DFT results

Crystal; Space group; Method; Remark; Theoretical energy band gap [eV]; lab value
tetragonal Al3Ga2La3O12; I41/acd, No. 142; HSE; -; 5.18; -
orthorhombic AlSi4C4N; Pmc21, No. 26; r2SCAN+rVV10; -; 2.73; -
rhombohedral PtSiS; R3, No. 146; r2SCAN+rVV10; -; 1.69; -
rhombohedral CaGe3Se4; R3m, No. 160; B3LYP; -; 2.18; -
SrSnTeO6; P312; HSE; -; 4.69; -
hexagonal Sn3Pt2Li; P63/mmc, No. 194; r²SCAN; -; 0.00; -
rhombohedral WGd6O12; R-3, No. 148; HSE; -; 4.39; -
trigonal Mo2Si2O7; P-31m, No. 162; r2SCANh; -; 2.94; -
tetragonal InLaCa2Te4; I4/mmm, No. 139; HSE; -; 0.29; -
mazorite (barium phosphate); -; DD-r2SCANH with spin-orbit coupling; -; 8.80; -
Cs2SnI2Cl4; I4/mmm; HSEsol; -; 2.38; -
Ag2MgSnSe4; Pc; HSE; -; 1.42; -
tetragonal cesium perrhenate; I41/a, No. 88; PBE0; -; 6.89; -
monoclinic GeAs2Te4; Cm, No. 8; HSE; -; 0.50; -
trigonal CrCuTe2; P-3m1, No. 164; r²SCAN; -; 0.00; -
orthorhombic Ti2LaBaO5N; Pmc21, No. 26; r²SCAN; -; 1.66; -
monoclinic Sn4Tl3CsS6; P21, No. 4; DD-r2SCANH with spin-orbit coupling; -; 1.71; -
orthorhombic Al2GaBO6; Pna21, No. 33; HSE; -; 6.38; -
Ag2VO2(AsO4); P-1; HSE; -; 2.92; -
monoclinic VCaKO4; Cc, No. 9; HSE; -; 5.68; -
trigonal Al4Ga2O9; P-3c1, No. 165; HSE; -; 6.62; -
K2Li2Ba4Ag4Po3Te9; Pmm2; r²SCAN; -; 0.00; -
orthorhombic CdNa2Br4; Pbam, No. 55; DD-r2SCANH with spin-orbit coupling; -; 5.47; -
monoclinic CuTlPTeSe2; P21/c, No. 14; HSE; -; 2.20; -
AgNi2TeO6; P1; r2SCAN+U; -; 0.24; -
triclinic CrAlFeCoTb4O12; P-1, No. 2; HSE; 4f levels left out; 3.14; -
monoclinic GaLa2N3; C2/c, No. 15; r2SCANh; -; 2.66; -
tetragonal Bi2YO4I; P4/mmm, No. 123; HSE; -; 2.16; -
monoclinic tantalum oxytribromide (TaOBr3); C2/m, No. 12; r²SCAN; -; 2.64; -
rhombohedral In3NaCl4; R3m, No. 160; G0W0 with spin-orbit coupling; -; 2.68; -
orthorhombic Na3C6S; Pmmn, No. 59; r²SCAN; -; 0.00; -
wurtzite Ge0.5Si0.5; -; r²SCAN; -; 0.66; Ge0.5Si0.5 (alloy, amorphous): optical gap 1.45 eV (film, hydrogenated a-Si,Ge:H, about 50 at.% Ge, glow discharge, Tauc plot)